Calculated properties

dried amorphous SiO2, with strained, exposed Si and 1.4 free OH per nm², O atom (bonded to H and C, and to Si of the surface) of intact adsorbed EtOH, coverage 0.69 per nm²
functional: r2SCAN+rVV10
remark: one small patch, and a learned potential made the glass; the surface is metastable, as it has a lower form
length of the O–H bond: 0.97 angstrom
length of the O–C bond: 1.48 angstrom
adsorbate–substrate bond distance d(O–Si): 1.83 angstrom
z coordinate relative to the highest non-hydrogen atom of the slab without adsorbate: 0.2 angstrom

a-Al₂O₃ functionalized with OH at 7.2 groups/nm², surface O atom (bonded to H, and to Si of the adsorbate; donating an H bond to O; 1.1 Å below the adsorbate-free surface's top heavy atom) beside reacted SiHCl3 (split into Cl2H2OSi (with OH from the slab, with no bond to the surface) and Cl (on Al)), coverage 0.90 per nm²
functional: r2SCAN+rVV10
remark: one small patch, and a learned potential made the glass; the surface is metastable, as it has a lower form; other products may be lower
length of the O–H bond: 0.98 angstrom
surface–adsorbate O–Si bond length: 1.63 angstrom
H···A contact length of the donated hydrogen bond (A = O): 1.85 angstrom

hydroxylated monoclinic HfO₂ (-111) facet with 2.3 terminal OH and 2.3 μ-OH groups per nm², surface O atom (bonded to H and Hf, and to Hf of the adsorbate; 0.1 Å above the adsorbate-free surface's top heavy atom) beside intact adsorbed HfF4, coverage 0.76 per nm²
functional: r2SCAN+rVV10
length of the O–H bond: 0.96 angstrom
length of the O–Hf bond: 2.09 angstrom
surface–adsorbate O–Hf bond length: 2.19 angstrom